r2SCAN+rVV10 run on amorphous Zr₁₇.₇Hf₁₅.₇O₆₆.₇ (remark: a learned potential made the glass; this method failed its lab check; its conductivities tend to be low) finished: Allen–Feldman thermal conductivity κAF at room temperature = 0.925 W/mK, thermal diffusivity α at room temperature = 0.364 mm²/s